Crystal; Symmetry; System; Functional; Cell volume per atom [Å^3/atom]
titanium molybdenum selenide TiMo2Se6; P3m1; (0001) biaxial strain, ε = -1%; r2SCAN+D3(BJ); 20.6